| Crystal | Space group | Theory | Lowest optical phonon at the zone centre (negative if imaginary) [cm⁻¹] |
|---|---|---|---|
| cubic Nb6FePd | Pm-3, no. 200 | PBEsol | 116.7 |
| trigonal SrPbTeO6 | P312, no. 149 | MACE-MPA-0 (machine-learned potential) | 82.53 |